Task: estimate the r2SCAN result for Mn4N3 (Cmmm).
Answer: volume per atom 10 A^3/atom

Q: What does HSE06 give for Ba16OTe15 (Im-3m)?
A: The computed E$_{g}$ is 2.2 eV.

Task: estimate the r2SCAN result for triclinic La$_{4}$Zn$_{2}$TaVO$_{12}$ (P$\bar{1}$).
Answer: mass density 7.25 g/cm³, energy above the lowest-energy combination of other phases 26 meV per atom and E$_{coh}$ per atom 6.38 eV atom⁻¹

Q: What does r2SCAN give for a (010)-oriented orthorhombic BiPdO$_{4}$ surface (Cmmm)?
A: The E$_{surf}$ is 0.9 J m-2.

Q: What does r2SCAN+rVV10 give for orthorhombic CuInZrSe$_{2}$S (Pnma)?
A: The volume per atom is 23 A^3/atom.

Q: What does r2SCAN give for Hf12Re5Os4Ag5 (P4/mmm)?
A: The magnetic moment is 0.0 Bohr magnetons per atom.

Q: What does r2SCAN+U give for rhombohedral Ba$_{2}$NiPtO$_{6}$ (R$\bar{3}$m)?
A: The mass density is 7.60 g/cm³, the energy above the lowest-energy combination of other phases is 56 meV per atom and the DOS at the Fermi level is 0.49 per eV per atom.

Q: What does r2SCAN give for a (10$\bar{1}$4)-oriented rhombohedral Mg$_{25}$Al$_{2}$O$_{28}$ surface (R$\bar{3}$m) (remark: may be polar)?
A: The E$_{surf}$ is 1.8 J m-2.

Q: What does r2SCAN give for hexagonal AuMo$_{2}$CO$_{2}$ (P$\bar{6}$m2)?
A: The mass density is 9.13 g/cm³, the E$_{coh}$ per atom is 5.67 eV atom⁻¹ and the DOS at the Fermi level is 0.16 per eV per atom.

Task: estimate the HSE06 result for tetragonal In$_{2}$GaAlAs$_{4}$ (I$\bar{4}$).
Answer: magnetic moment 0.0 Bohr magnetons per atom

Q: What does DD-r2SCANH give for CsErS2 (P63/mmc) (remark: 4f levels left out)?
A: The computed E$_{g}$ is 3.8 eV.

Task: estimate the r2SCAN+rVV10 result for corundum-type Mg$_{4}$Nb$_{2}$O$_{9}$.
Answer: shear modulus μ 82 GPa and modulus of elasticity 210 GPa

Task: estimate the r2SCAN result for tetragonal Sr$_{3}$BN$_{3}$ (P4/mmm).
Answer: volume per atom 18 A^3/atom

Q: What does r2SCAN give for triclinic Ca$_{12}$Ga$_{8}$Al$_{3}$SbSi$_{12}$N$_{36}$ (P1)?
A: The mass density is 3.97 g/cm³ and the E$_{coh}$ per atom is 5.23 eV atom⁻¹.

Task: estimate the HSE06, as a correction to r2SCAN+rVV10 result for a (001)-oriented monoclinic DyLuCu$_{2}$O$_{4}$ surface (P2/m) (remark: 4f levels left out).
Answer: ionization energy (HSE06) 5.48 eV and electron affinity (EA) from the HSE06 hybrid functional 1.64 eV

Task: estimate the r2SCAN result for monoclinic Cd$_{2}$AlTaO$_{6}$ (P2$_{1}$/c).
Answer: magnetic moment 0.0 Bohr magnetons per atom

Task: estimate the r2SCAN result for Li2Rh2ZnAl2Si (P-4m2).
Answer: K$_{0}$ 135 GPa

Q: What does r2SCAN give for the (310) surface of RhPt6Ge (I4mm)?
A: The E$_{surf}$ is 1.7 J m-2.

Q: What does r2SCAN+rVV10 give for rhombohedral InSnI$_{3}$ (R$\bar{3}$)?
A: The mass density is 4.73 g/cm³, the energy above the lowest-energy combination of other phases is 54 meV per atom and the E$_{coh}$ per atom is 2.56 eV atom⁻¹.

Q: What does r2SCAN+rVV10 give for K3SnTe3 (C2/m)?
A: The shear modulus μ is 8 GPa and the modulus of elasticity is 22 GPa.

Task: estimate the r2SCAN+rVV10 result for CuHg3Br7 (R-3).
Answer: mass density 6.58 g/cm³, energy above the lowest-energy combination of other phases 23 meV per atom and E$_{coh}$ per atom 2.01 eV atom⁻¹

Q: What does DD-RSH-CAM with spin-orbit coupling give for tetragonal NaAlGeTe$_{4}$ (I$\bar{4}$)?
A: The computed DD-RSH-CAM minimum direct gap minus fundamental gap is 0.52 eV.

Task: estimate the r2SCAN result for trigonal BeCN$_{2}$ (P$\bar{3}$c1).
Answer: mass density 1.74 g/cm³ and E$_{coh}$ per atom 5.82 eV atom⁻¹

Task: estimate the HSE06 result for hexagonal RaHfS$_{3}$ (P6$_{3}$/mmc).
Answer: computed E$_{g}$ 1.0 eV

Q: What does r2SCAN give for LiLa2LuSi2O8F2 (P21)?
A: The magnetic moment is 0.0 Bohr magnetons per atom.

Q: What does DD-RSH-CAM with spin-orbit coupling give for Cu2BeSiTe4 (I-4)?
A: The computed DD-RSH-CAM minimum direct gap minus fundamental gap is 0.39 eV.

Q: What does r2SCAN give for orthorhombic Sr$_{3}$NiCu$_{2}$ (Pnma)?
A: The magnetic moment is 0.0 Bohr magnetons per atom.

Task: estimate the r2SCANh result for cubic cadmium peroxide (Pa$\bar{3}$).
Answer: computed E$_{g}$ 2.8 eV

Q: What does r2SCAN give for a (010)-oriented monoclinic Sr$_{2}$MgSbO$_{5}$F surface (Pc)?
A: The E$_{surf}$ is 1.3 J m-2.

Task: estimate the HSE06 result for MgBe2F6 (C2).
Answer: E$_{form}$ -3.5 eV atom⁻¹

Q: What does r2SCAN give for trigonal Sr$_{6}$HfZr$_{2}$Ge$_{2}$SiO$_{18}$ (P$\bar{3}$)?
A: The E$_{form}$ is -3.2 eV atom⁻¹.

Q: What does r2SCAN+rVV10 give for trigonal Sn$_{7}$H (P$\bar{3}$m1)?
A: The ionisation energy of a free-standing layer is 4.51 eV, the work function difference ΔΦ between the two faces of a free-standing layer is 0.00 eV, the computed E$_{g}$(monolayer) − E$_{g}$(bulk) is 0.00 eV, the net magnetic moment per unit area of a freestanding monolayer is 0 μB per nm² and the energy cost of exfoliation per unit area (ΔE$_{exf}$) is 20.8 meV/Å^2.